With vdW-DF-cx, we obtain for a neutral La vacancy in LaSi2TaO8 (I-4m2) (48-atom cell) a total spin moment ms of the cell of 2.979 μ_B and a maximum atom-resolved spin moment of 0.256 μ_B.

Calculations on neutral interstitial Cu in ordered Sn₀.₁₂₅Si₀.₈₇₅ (No. 35) (supercell size: 24 atoms) with MS2 (remark: doubtful) yield a total spin moment ms of the cell of 0.306 μ_B and a maximum atom-resolved spin moment of 0.016 μ_B.

With optB88-vdW, we obtain for a neutral N self-interstitial in BN (boron nitride) (No. 187) (supercell size: 36 atoms) a total spin moment ms of the cell of 1 μ_B and a maximum atom-resolved spin moment of 0.137 μ_B.

Calculations on a neutral Cs vacancy in Cs2SnI6 (Fm-3m) (36-atom cell) with GGA-PBE yield a total spin moment ms of the cell of 0.902 μ_B and a maximum atom-resolved spin moment of 0.026 μ_B.

With r²SCAN, we obtain for a neutral Zn monovacancy in ZnTe (zinc telluride) (supercell size: 32 atoms) (remark: doubtful) a total spin moment ms of the cell of 0.238 μ_B and a maximum atom-resolved spin moment of 0.022 μ_B.

Calculations on Sb replacing S in Be₃CdSSe₃ (No. 160) (site fraction 1/4) with r2SCANh (remark: doubtful) yield a total spin moment ms of the cell of 1 μ_B.

Calculations on a neutral In monovacancy (site 3 of 3) in GaIn₅P₆ (No. 115) (supercell size: 24 atoms) with LDA (remark: doubtful: the moment doesn't fit the electron count, so bands are partly filled on this k-mesh) yield a total spin moment ms of the cell of 1.226 μ_B and a maximum atom-resolved spin moment of 0.241 μ_B.

With r²SCAN, we obtain for Cl replacing S (site 4 of 8) in ordered Cd₀.₃₇₅Zn₀.₆₂₅S (No. 156) (4.17% Cl-doped) (remark: doubtful: the moment doesn't fit the electron count, so bands are partly filled on this k-mesh) a total spin moment ms of the cell of 0.555 μ_B and a maximum atom-resolved spin moment of 0.042 μ_B.

Calculations on a neutral Sn monovacancy (site 1 of 2) in a sheet of O₄PbSn₃ (supercell size: 32 atoms) with PBE+D3(BJ) yield a total spin moment ms of the cell of 2 μ_B and a maximum atom-resolved spin moment of 0.433 μ_B.

Calculations on Bi substituting for Ge in Zn2SiGeAs4 (I-4) (1 in 4) with r²SCAN (remark: doubtful) yield a total spin moment ms of the cell of 0.111 μ_B and a maximum atom-resolved spin moment of 0.009 μ_B.

Calculations on a neutral Mn vacancy in Sc2MnGeTe5 (P3m1) (36-atom cell) with rev-vdW-DF2 (remark: doubtful: the moment doesn't fit the electron count, so bands are partly filled on this k-mesh) yield a total spin moment ms of the cell of 13.65 μ_B and a maximum atom-resolved spin moment of 4.068 μ_B.

With r²SCAN, we obtain for Fe replacing Ga (site 1 of 3) in AlGa₅N₆ (No. 146) (10% Fe-doped) a total spin moment ms of the cell of 5 μ_B and a maximum atom-resolved spin moment of 3.903 μ_B.

Calculations on Bi replacing Te (next to 1 Cd and 3 Hg) in Cd₂HgSTe₂ (No. 156) (site fraction 1/8) with HSE (remark: doubtful) yield a total spin moment ms of the cell of 0.018 μ_B and a maximum atom-resolved spin moment of 0.003 μ_B.

Calculations on neutral antisite Zn on the Mn sublattice in MnS₂Zn (No. 8) (supercell size: 32 atoms) with AM05 yield a total spin moment ms of the cell of 5 μ_B and a maximum atom-resolved spin moment of 4.370 μ_B.

Calculations on Pb substituting for Bi in rhombohedral BiFeO3 (R3c) (1 in 6) with GGA-PBEsol yield a total spin moment ms of the cell of 1.004 μ_B and a maximum atom-resolved spin moment of 3.596 μ_B.

With LDA, we obtain for Pb substituting for Al (site 1 of 2) in YTiAl2O6 (R3) (25% Pb) (remark: doubtful: the moment doesn't fit the electron count, so bands are partly filled on this k-mesh) a total spin moment ms of the cell of 0.849 μ_B and a maximum atom-resolved spin moment of 0.076 μ_B.